First-principles data

compound & symmetry & case & functional & remark & WF [eV] \\
\hline
tetragonal Nb2ScSi2 (100) & #127 & 17.1 Å film & r2SCAN meta-GGA & - & 3.85 \\
tetragonal Ru2CaC2 (100) & #139 & 5.7 Å film & HISS+SOC & - & 4.39 \\
monoclinic V5Se2S2 (001) & #12 & 6.4 Å film & DFT (PBEsol) & - & 3.68 \\
Pd4Ag3 & I4/mmm & (001) surface, 14.0 Å film & HSE06 hybrid DFT & - & 4.31 \\
Pd3AuSb8 & R-3 & (0001) surface, 3.8 Å film & DFT-LDA & - & 4.54 \\
tetragonal MoV2O6 (100) & #136 & 9.3 Å film & DFT (PBEsol) & doubtful & 5.64 \\
MgLa2N2 & I4/mmm & (101) surface, 10.8 Å film & r2SCAN meta-GGA & - & 2.42 \\
tetragonal WTa2Si2 (100) & #127 & 13.1 Å film & r²SCAN+SOC & - & 4.53 \\
LaCa4Se5 & - & (001)-oriented slab, about 15 Å thick ({100} on the underlying cubic axes) & r2SCAN meta-GGA & - & 2.56 \\
tetragonal Al3Mn (100) & #136 & 12.4 Å film & r2SCAN meta-GGA & - & 3.76 \\
orthorhombic AgSrBa2 (100) & #62 & 8.5 Å film & r2SCAN meta-GGA & - & 2.21 \\
cubic FeCrVSi (110) & #216 & 8.0 Å film & DFT (PBEsol) & - & 4.78 \\
orthorhombic OsMgO4 (010) & #65 & 9.7 Å film & r2SCAN meta-GGA & - & 5.93 \\
orthorhombic Ag3Pd (100) & #59 & 7.0 Å film & r²SCAN+SOC & doubtful & 4.51 \\
Mg2Y3In & P4/mmm & (110) surface, 5.3 Å film & AM05 & - & 3.03 \\
Hf5C4N & - & (100)-oriented slab, about 11 Å thick ({310} on the underlying cubic axes) & DFT (PBEsol) & - & 3.57 \\